Calculated properties

Q: What does LMBJ give for Ag substituting for Ga in wolframite-type GaTaO4 in P2/c (1 in 4)?
A: The net spin magnetic moment per cell is 2 μB and the largest local spin magnetic moment μ_spin is 0.846 μB.